First-principles data

formula & space group & system & functional & remark & result \\
\hline
ordered Sn$_{0.7}$Si$_{0.3}$ & Imm2 & (001) in-plane biaxial strain of -2% & PBEsol & - & lattice constant a 3.735 Å; cell length b 5.577 Å; unit-cell parameter c 22.62 Å; ρ$_{calc}$ 6.451 g/cm^3; mean NN distance 2.740 Å; distance from tin to the closest atom in its first coordination shell 2.733 Å \\
HfZr2GeO8 & P-4m2 & - & PBEsol & - & CBM effective mass 0.34 m₀ \\
ScTaPb$_2$Ge$_2$ & C2 & (100) in-plane biaxial strain of +1.5% & CHGNet 0.3.0 (machine-learned potential) & - & strain energy 3.244 meV atom⁻¹; average in-plane stress (tensile positive) 1.484 GPa \\
Hg$_3$S$_2$Se & P3m1 & - & PBE & doubtful & isotropic shear modulus μ (Hill approximation) 14.00 GPa; Hill-averaged Young's modulus 38.21 GPa; C$_{11}$ 66.26 GPa; C$_{12}$ 42.53 GPa; C$_{13}$ 31.96 GPa; C$_{33}$ 78.69 GPa \\